{"formula": "one Sr atom on free-standing monolayer 1H-MoS2 with one Mo vacancy", "case": "where it lands, in a periodic sheet of 80 atoms", "xc": "r2SCAN+rVV10", "HOMO level, with the atom-side vacuum level as zero [eV]": -4.54, "LUMO energy relative to the vacuum level on the atom's side [eV]": -4.16}
{"formula": "single Ag adatom on suspended single-layer 1H-MoS2 containing one S vacancy in its upper face, at 4% biaxial tension", "case": "as adsorbed, incident from above, supercell with 80 atoms in the sheet", "xc": "HSE06+rVV10 on r2SCAN+rVV10 geometries", "HOMO level, with the atom-side vacuum level as zero [eV]": -5.83, "LUMO energy relative to the vacuum level on the atom's side [eV]": -4.94}
{"formula": "single Ni atom on freestanding 1H-WS2 monolayer with two adjacent S vacancies in the top S layer", "case": "as adsorbed, incident from above, supercell with 79 atoms in the sheet", "xc": "HSE06+rVV10 on r2SCAN+rVV10 geometries", "HOMO level, with the atom-side vacuum level as zero [eV]": -6.04, "LUMO energy relative to the vacuum level on the atom's side [eV]": -4.31}
{"formula": "one Cr atom on free-standing monolayer h-BN with a single B vacancy", "case": "where it lands, in a periodic sheet of 71 atoms", "xc": "r2SCAN+rVV10", "HOMO level, with the atom-side vacuum level as zero [eV]": -5.04, "LUMO energy relative to the vacuum level on the atom's side [eV]": -2.24}
{"formula": "one Mn atom on free-standing monolayer 1T-PtSe2 with one Pt vacancy", "case": "where it lands from above, in a periodic sheet of 47 atoms", "xc": "r2SCAN+rVV10", "HOMO level, with the atom-side vacuum level as zero [eV]": -5.84, "LUMO energy relative to the vacuum level on the atom's side [eV]": -4.70}
{"formula": "Au (single atom) / free-standing pristine 1L 1T-ZrS2", "case": "adatom binding site, substrate supercell of 48 atoms", "xc": "HSE06+rVV10 on r2SCAN+rVV10 geometries", "remark": "the spin state depends on the k-mesh", "HOMO level, with the atom-side vacuum level as zero [eV]": -5.26, "LUMO energy relative to the vacuum level on the atom's side [eV]": -4.95}
{"formula": "W/GaSe monolayer with one upper-face Se monovacancy (one W atom, no substrate)", "case": "as adsorbed, incident from above, supercell with 63 atoms in the sheet", "xc": "HSE06+rVV10 on r2SCAN+rVV10 geometries", "HOMO level, with the atom-side vacuum level as zero [eV]": -5.80, "LUMO energy relative to the vacuum level on the atom's side [eV]": -4.29}
{"formula": "one W atom on free-standing pristine monolayer 1H-WS2", "case": "where it lands, in a periodic sheet of 81 atoms", "xc": "HSE06+rVV10 on r2SCAN+rVV10 geometries", "HOMO level, with the atom-side vacuum level as zero [eV]": -4.87, "LUMO energy relative to the vacuum level on the atom's side [eV]": -3.95}